DFT results

formula	space group	case	functional	remark	result
bare alpha-Al2O3 (0001)	-	surface O atom (bonded to 3 Al, and to Si of the adsorbate; 0.1 Å below the adsorbate-free surface's top heavy atom; one of 2 alike) beside reacted trisilylamine (split into H8NSi3 (on Al and O) and H (on Al)), coverage = 0.73/nm2	r²SCAN on r²SCAN+rVV10 geometries	other products may be lower	ground-state QTAIM charge of O -1.68 e; net Bader charge of the core-ionized oxygen atom, core-hole charge included -0.98 e
gaseous AsOI	-	name: iodooxoarsenic	ωB97M-V without VV10//ωB97X-D3(BJ)	not checked against measurements	static electronic polarizability (αxx + αyy + αzz)/3 10.3 Å^3
amorphous SiO2 with 4.1 OH groups/nm²	-	N atom (in a molecule with no bond to the surface; bonded to 3 C; accepting an H bond from O) of intact adsorbed NMe3, coverage = 0.69/nm2	PBEsol ΔSCF on r²SCAN+rVV10 geometries	its lab check passed, but had no case like this; one small patch, and a learned potential made the glass; the surface is metastable, as it has a lower form; at best metastable, as a reacted form is lower	N 1s core-level binding energy (CLBE, from the surface's pre-adsorption vacuum level, aligned to one measured peak) 406.04 eV
gaseous OCH3	-	name: methoxy radical	B2GP-PLYP-D3(BJ)//ωB97X-D3(BJ)	not checked against measurements	vertical ionization energy 10.83 eV; adiabatic ionization energy (AIE) including structural rearrangement of the cation 7.17 eV; electron affinity at the fixed neutral geometry 1.32 eV; vertical electron detachment energy of the anion 1.65 eV
amorphous mixed oxide of indium, gallium and zinc in the atomic proportions 3:1:1	-	In atom (with a share of the trapped electrons; neighbours O at 2.15, 2.15 and 2.38 Å; nearest metal In at 3.22 Å; 2.46 Å from the defect) at an O vacancy holding one H (charge -1; as H on metal; the missing O was bonded to 2 In and 1 Ga; nearest metals Ga at 1.9 Å, In at 2.2 Å, In at 2.5 Å, In at 3.5 Å and In at 3.7 Å)	r²SCAN	a learned potential made the glass; it may ionize in a larger cell; metals trap two of the electrons, and in HSE06 such forms are almost never as stable as charge +1	increase in s-electron count within the atomic sphere relative to the same atom without the defect 0.29
AlN(0001), with three F for every four top Al atoms	-	reaction AlCl2* + F* + HCl(g) → AlCl3* + HF(g) at a top Al atom (originally bonded to 3 N and 3 F), 1.33 nm² cell	r²SCAN+rVV10	not checked against measurements; the polar slab has an unscreened field	ligand-uptake reaction energy 0.05 eV
diamond cubic silicon	-	substitutional As adjacent to substitutional Se, total magnetization (μB): 0 for q = +1, 1 for q = 0	HSE	such values missed their lab check	emission FWHM at 0 K for electron capture in charge state +1 0.06 eV; emission FWHM at 0 K for hole capture in charge state 0 0.06 eV
corundum-type gallia	-	P in an interstitial position	HSE	-	shortest P–O bond length, q = +5 1.71 Å; shortest P–O bond length, q = +3 1.59 Å; shortest P–O bond length, q = +1 1.75 Å
wurtzite GaN	P63mc	Hg on Ga's site, with the pure elements as reservoirs	rev-vdW-DF2 with HSE06 band edges	not converged with the cell's size; not checked against measurements	ΔHf (EF = E_VBM + Eg/2) 4.71 eV; energetically most favorable charge state, Fermi level halfway between VBM and CBM -1 e
zirconium mononitride	Fm-3m	Pt on the N site, rich limits from the elemental reference phases or the onset of spontaneous vacancy formation, neglecting secondary compound phases	optB86b-vdW on r²SCAN geometries	not checked against measurements	heat of solution of bulk platinum at the Zr-rich limit 2.28 eV; heat of solution of bulk platinum at the N-rich limit 5.10 eV
amorphous Ga-Zn oxide (Ga:Zn = 5:1)	-	O atom (neighbours Ga at 1.81 Å (which has 4 O), Ga at 1.84 Å (4 O), Ga at 2.12 Å (5 O); H at 2.09 Å; 2.09 Å from the defect) at interstitial H (charge 0; as H on metal; nearest metals Ga at 2.0 Å, Ga at 2.1 Å, Ga at 2.3 Å, Ga at 2.5 Å and Ga at 3.0 Å)	LAK on r²SCAN geometries	a learned potential made the glass; this form is never the stable one in HSE06	contact hyperfine parameter for O-17 -55.0 MHz; principal value of A(¹⁷O) with the smallest magnitude -28.0 MHz; ¹⁷O hyperfine principal value (intermediate in magnitude) -29.0 MHz; oxygen-17 principal hyperfine parameter A of largest magnitude -109 MHz
α-titanium	P63/mmc	(10-11)-oriented single crystal, current in the (10-11) plane at 90° to [-12-10], completely diffuse boundary scattering at the surfaces	PBEsol + a Boltzmann size-effect model	not checked against measurements; the lattice has imaginary phonons at 295 K in one or more functionals	295 K resistivity of a square nanowire, 5 nm × 5 nm cross-section 69.2 μΩ-cm; 295 K resistivity of a square nanowire, 10 nm × 10 nm cross-section 58.1 μΩ-cm; 295 K resistivity of a square nanowire, 20 nm × 20 nm cross-section 52.7 μΩ-cm